DFT results

| Formula | Symmetry | System | Functional | Remark | Work function [eV] |
|---|---|---|---|---|---|
| VTe5 (vanadium telluride) | #63 | 2D sheet, 2 layers | BEEF-vdW | doubtful: the k-mesh, or the interpolation on it, may be too coarse | 4.6 |
| MoRu3Al2 intermetallic | #123 | (110) slab, 8.4 Å film | vdW-DF3-opt2 | - | 5.0 |
| LaIr2GeSi(100) surface | #107 | 8.3 Å film | PBEsol | - | 4.2 |
| Hf5C4N(110) surface | #87 | 10.3 Å film | PBEsol | - | 3.5 |
| YCuZn intermetallic | #189 | (10-10) slab, 6.1 Å film | PBEsol | - | 3.1 |
| MgTiAu4 intermetallic | #123 | (110) slab, 7.2 Å film | MS1 | - | 4.5 |
| TaGe (tantalum germanide) | #198 | (001) slab, 7.6 Å film | r²SCAN | - | 4.2 |
| Au2Ag7Ga2 intermetallic | #12 | (010) slab, 12.0 Å film | HSE06 | - | 4.3 |